Compound, Case, Theory, Remark, ⁷¹Ga NMR quadrupolar coupling parameter C_Q [MHz], Quadrupolar asymmetry parameter ηQ
amorphous InGaZnO4 of low density (4.75 g/cm³), "Ga atom (bonded to 4 O; 3.30 Å from the defect) at an O vacancy holding one H (charge +1; as H on metal; the missing O was bonded to 2 Ga and 1 Zn; nearest metals Zn at 2.0 Å, Ga at 2.5 Å, Ga at 3.3 Å, In at 3.6 Å and In at 3.7 Å)", r2SCAN, such values missed their lab check; a learned potential made the glass; includes a lasting rearrangement of the glass, 18.1, 0.82